* Ba7Sr4Ca [P-3m1], point defect La_Sr (site 1 of 2), 1-in-16 replacement: DFT-PBEsol (remark: doubtful: the moment doesn't fit the electron count, so bands are partly filled on this k-mesh) net spin magnetisation per cell 1.112 μB, max. atomic spin moment ms 0.041 μB
* Mn3B2 [P4/mbm]: DFT-PBEsol atomic volume 8.5 Å^3/atom
* CaCuSn [P4/nmm], point defect Mn_Cu, 1-in-8 replacement: r2SCAN+rVV10 average DOS within approximately ±0.4 eV of the Fermi level 0.440 states/eV per atom, spin polarization P close to the Fermi level 6.13 %, net spin magnetisation per cell 3.735 μB, max. atomic spin moment ms 4.053 μB
* TiNb2V [F-43m], (1 1 0) facet, slab thickness = 4.5 Å: DFT-r2SCAN mean distance to the closest neighbouring atom 2.603 Å, slab thickness d between the centres of the outermost atoms 2.211 Å, minimum interatomic distance 2.574 Å
* SrMgPt2Sn [I-4m2], point defect Vac_Pt (q = 0), supercell of 25 atoms: DFT-HSE06 average DOS within approximately ±0.4 eV of the Fermi level 0.408 states/eV per atom
* BaRhPtIn2 [P4/nmm], (1 0 0) facet, slab thickness = 4.6 Å: HISS+SOC electron work function 3.26 eV
* Y2SnC [P63/mmc], (11-20) facet, slab thickness = 3.6 Å: DFT (LDA) (remark: doubtful) electron work function 2.86 eV
* ordered PbS0.5Se0.375Te0.125 [P-1], point defect Vac_Pb (q = 0) (site 2 of 4), 32 atoms per supercell, pure elements as reference: optB86b-vdW (remark: doubtful: it includes the strain energy of another functional's geometry) formation energy E_f 2.44 eV